Computed values

Crystal, Case, Theory, Remark, "Stable defect charge at E_F − E_V = 0, with E_V that of GaN [e]", "Favored charge state under n-type-limit conditions, E_F = E_C of GaN [e]"
an N vacancy with added F near the interface of Si3N4 on the polar faces of GaN, "1.4 Å into the amorphous Si3N4 from interface 2, the N face, (000-1), of GaN against Si3N4", r2SCAN meta-GGA, one site in one model; shallow levels aren't counted, 2, 0.00
O on N's site with added H near the interface of Al2O3 on GaN(0001), "4.1 Å into the GaN from interface 1, the Ga face, (0001), of GaN against Al2O3", HISS, one site in one model; shallow levels aren't counted; the passivant doesn't stay bonded at the defect; its depth differs with its charge, 2, 0.00
S on N's site with added H near the interface of SiO2 on the polar faces of GaN, "3.9 Å from the SiO2/Ga-face GaN(0001) interface (interface 1), on the GaN side", HISS, one site in one model; shallow levels aren't counted, 2, 0.00
near-interface Ga vacancy in a pseudomorphic Al0.5Ga0.5N/GaN(0001) heterostructure, "3.6 Å into the GaN from interface 1 (Ga-face (0001) GaN against Al0.5Ga0.5N), site bonded to 4 N", HSE06 hybrid DFT, one site in one model; shallow levels aren't counted; the defect moves or rebonds away from this site; includes a wider rearrangement of the stack, 4, -3